First-principles data

β-Si3N4 (P63/m), Rh on Si's site / HSE (remark: a further charge may be stable) / highest stable charge: 1 e
monoclinic HfO2 (P21/c), Br on O's site, on the 4e site with 3 Hf + 1 O neighbours at a mean 2.19 Å / HSE (remark: a further charge may be stable; this method missed its lab check) / highest stable charge: 1 e / lowest stable charge: 0.00 e
zinc-blende InP (F-43m), Pb on In's site / HSE (remark: a lower state may be missing; a further charge may be stable; this method missed its lab check) / highest stable charge: 1 e / lowest stable charge: 0.00 e
baddeleyite (ZrO₂), H interstitial defect / DD-RSH-CAM (remark: a lower state may be missing; this method missed its lab check) / highest stable charge: 1 e / lowest stable charge: -1 e
cubic GaSb, Si-on-Ga substitution / DD-RSH-CAM (remark: this method missed its lab check) / highest stable charge: 1 e / lowest stable charge: 0.00 e
2H-WS₂ (P6₃/mmc), Al-on-W substitution / r2SCAN+rVV10 with HSE06 band edges (remark: a lower state may be missing; this method missed its lab check) / highest stable charge: 0.00 e
ferroelectric LiNbO3 (R3c), interstitial Ni / HSE (remark: a further charge may be stable; a lower state may be missing; this method missed its lab check) / highest stable charge: 4 e / lowest stable charge: 0.00 e
molybdenite (MoS₂) (P6₃/mmc), Fe-on-Mo substitution / r2SCAN+rVV10 with HSE06 band edges (remark: a further charge may be stable; this method missed its lab check) / highest stable charge: 1 e
C (Fd3̄m), P on a lattice site / r2SCAN with HSE06 band edges (remark: a further charge may be stable; this method missed its lab check) / highest stable charge: 1 e / lowest stable charge: 0.00 e
ordered Hf₀.₅Zr₀.₅O₂ (Cmmm), W-on-Zr substitution / r2SCAN with HSE06 band edges (remark: a further charge may be stable) / highest stable charge: 2 e / lowest stable charge: -1 e
wurtzite BeO (P6₃mc), Zr-on-Be substitution / r2SCAN with HSE06 band edges (remark: a further charge may be stable) / highest stable charge: 2 e / lowest stable charge: -4 e
cubic SrTiO₃, Ru-on-Sr substitution / r2SCAN with HSE06 band edges (remark: a further charge may be stable) / highest stable charge: 4 e
zinc-blende InSb (F-43m), F on Sb's site / DD-RSH-CAM (remark: a charge may not be stable; a further charge may be stable; this method missed its lab check) / highest stable charge: 2 e / lowest stable charge: 0.00 e
hexagonal La₂O₃, Se-on-O substitution, Wyckoff 1a site, coordinated by 6 La and 6 O, mean neighbour distance 2.94 Å / r2SCAN with HSE06 band edges (remark: a further charge may be stable) / highest stable charge: 0.00 e / lowest stable charge: -1 e
alpha-Ge, Ta interstitial defect / DD-RSH-CAM (remark: a lower state may be missing; a charge may not be stable; this method missed its lab check) / highest stable charge: 2 e
ScAl7N8 (Cm), Mo on Al's site, an ordered alloy, on the 2a site with 4 N neighbours at a mean 1.91 Å / r2SCAN with HSE06 band edges / highest stable charge: 3 e